Within PET-MAD-S 1.6 (machine-learned potential), Hg$_{6}$S$_{2}$Te$_{3}$Se in Cm (remark: without LO-TO splitting) is found to have a highest optical phonon frequency at Γ of 240 1/cm.
Within vdW-DF3-opt1, LaAu$_{2}$B$_{2}$C in I4/mmm (remark: without LO-TO splitting) is found to have a highest optical phonon frequency at Γ of 1401 1/cm.
Within PET-MAD-S 1.6 (machine-learned potential), LaAg5F8 in I-4m2 (remark: without LO-TO splitting) is found to have a highest optical phonon frequency at Γ of 399 1/cm.
Within r2SCAN, CdZrO$_{3}$ in Pnma (on the lattice of CaZrO3) (remark: without LO-TO splitting) is found to have a highest optical phonon frequency at Γ of 735 1/cm.
SnGe4 in R3m (-0.8% uniaxial strain along [0001]) was studied in PET-OMat-S (machine-learned potential) (remark: without LO-TO splitting), where its highest optical phonon frequency at Γ equals 268 1/cm.
Within PBEsol, Ni$_{4}$TiGe$_{3}$ in Im$\bar{3}$m (remark: without LO-TO splitting) is found to have a highest optical phonon frequency at Γ of 263 1/cm.
Within SevenNet-l3i5 (machine-learned potential), Zn2Y6Ga3Si in I4mm (on the lattice of Mg2Y6Ga3Si) (remark: without LO-TO splitting) is found to have a highest optical phonon frequency at Γ of 177 1/cm.
Within vdW-DF-cx, LaNiAs in P63/mmc (remark: without LO-TO splitting) is found to have a highest optical phonon frequency at Γ of 240 1/cm.